We ran DFT (r2SCAN) on Co2ZnGa5 (P42/m) and found that its average QTAIM atomic volume of Co is 13.2 Å3, its average QTAIM atomic volume of Zn is 14.2 Å3 and its average QTAIM atomic volume of Ga is 16.2 Å3. We ran DFT (r2SCAN) on La2HfSe5 (Pnma) and found that its average electron effective mass is 0.79 m₀. When hexagonal CaNi2Al3 (No. 191) is calculated with DFT (r2SCAN), the dNN(Ni–Al) is 2.48 Å and the dNN(Ca–Ni) is 2.81 Å. We ran DFT (r2SCAN) on monoclinic Mg2AgZn6 (No. 12) and found that its E_form is -0.1 eV atom⁻¹. We ran DFT (r2SCAN) on trigonal Zr10CoBi6 (No. 162) and found that its magnetic moment is 0.0 μ_B/atom. As measured, SiO2 (amorphous) has an electron mass of 0.5 m_e (film, tunnelling effective mass, thermally grown thin oxide, Fowler-Nordheim tunnelling). We ran DFT (r2SCAN) on orthorhombic SiO2 (No. 36) and found that its electron mass parallel to the c-axis is 0.57 m₀, its electron effective mass along b is 0.63 m₀ and its electron m* (∥ a) is 0.64 m₀. We ran DFT (r2SCAN) on FeB-type HfB (No. 62) and found that its single-crystal elastic constant C11 is 411 GPa, its single-crystal elastic constant C12 is 94.0 GPa, its single-crystal elastic constant C13 is 112 GPa, its single-crystal elastic constant C22 is 478 GPa, its single-crystal elastic constant C23 is 90.9 GPa and its single-crystal elastic constant C33 is 357 GPa. We ran r²SCAN+rVV10 shifted to the HSE06 gap on K2CeCu2Se4 (C2/m) and found that its calculated absorption edge offset above Eg is 0.19 eV, its direct absorption edge (α = 10 μm⁻¹) is 1.88 eV, its 589 nm absorption coefficient due to k-conserving transitions is 15 per μm and its ideal PCE at 0.5 μm absorber thickness (direct transitions only) is 23.8 %. We ran r²SCAN+rVV10 on monoclinic C15H11ClO2 (No. 4) and found that its E_above_hull is 203 meV/atom, its crystal binding energy relative to isolated atoms is 5.26 eV atom⁻¹ and its crystal density is 1.50 g/cm^3. When Ca2ICl3 (C2/m) is calculated with r²SCAN+rVV10, the electron effective mass along b is 0.70 m₀, the me* at 5° from c is 1.0 m₀ and the electron mass in a direction 5° away from the perpendicular to the b–c plane is 2.2 m₀. We ran DFT (r2SCAN) on tetragonal ordered Zr0.5Ti0.5Cu2 (No. 123) and found that its magnetic polarization J is 0.038 T and its spin polarization at the Fermi level is 15 %. When La3AuGa2 (P4/mmm) is calculated with DFT (r2SCAN), the main component Vzz of the EFG tensor at Ga is -3.62 ×10²¹ V/m², the (Vxx − Vyy)/Vzz at the Ga site is 0.00, the Ga NQCC (absolute value) is 15.0 MHz and the highest Ga NQR frequency is 7.48 MHz.